silicon (001) (clean, 2x1 reconstruction), band of the Si-H stretch of SiH2 bonded to C and Ge (2 modes per cell) at the reacting site after the step SiH3CH3(g) → SiH2CH3* + H* (at the two atoms of one dimer (bare Si and bare Ge)), 2.4 nm² cell by r2SCAN+rVV10 (remark: the product may have lower forms) => harmonic vibrational frequency (intensity-weighted average) 2186 cm⁻¹, anharmonic wavenumber estimated from a Morse potential 2108 cm⁻¹, harmonic wavenumber after deuteration (H → D) 1571 cm⁻¹